* defect chalcopyrite HgGa2Se4 (I-4), on the r2SCAN+rVV10 structure: G₀W₀@PBE calculated min. direct gap 1.90 eV; vs measured: smallest direct gap 1.95 eV (thiogallate, 300 K, optical)